Fe₂PdNi₆ in C2/m, (001) surface plane, 14.3 Å slab by LDA → net magnetization 1.08 μB per atom
MgAl₂O₄ (magnesium aluminate) in Cmcm, Re_Mg center, on 1 of 6 sublattice sites by r²SCAN+D3(BJ) → calculated max. energy gap near E_F 3.258 eV, calculated electronic gap between occupied and empty levels 1.323 eV
HfTaSe in P4/nmm by r²SCAN+D3(BJ) → lattice parameter a 3.479 Å, lattice parameter c 9.782 Å
Nb₃ReSe₈ in Cm, free-standing 2D crystal, 1 monolayer by HSEsol → net magnetization 0.17 μB per atom